DFT results

According to HSE06, monoclinic ordered Y2Sc0.5Al0.5N3 (space group No. 12) (remark: doubtful: the cell and its end members may not have kept one structure) has an energy of mixing from Y2ScN3 and Y2AlN3 in the Immm structure of 16.83 meV/atom.